Simulation summary

- HfPtSSe3 in Pm: rVV10 volume 23.1 Å3/atom
- Cd₂Hg₆S₅Te₃ in P3m1, no. 156: PET-MAD-S 1.6 (machine-learned potential) volume 29.3 Å3/atom